First-principles data

crystal & case & theory & remark & isotropic HFCC for lanthanum-139 [MHz] & lanthanum-139 axial hyperfine parameter b (with A∥ = a + 2b) [MHz] \\
\hline
A-type La2O3 & interstitial H atom next to Y at the La position, charge 0, spin 1/2, about Cs symmetry, nucleus: La with 7 O at 2.35 to 2.74 Å, 4.81 Å from the atom with the most spin, mean of 2 alike & hybrid DFT (HSE06) & this charge is never the stable one; the isotropic part lacks core polarization & 22.0 & 3.59 \\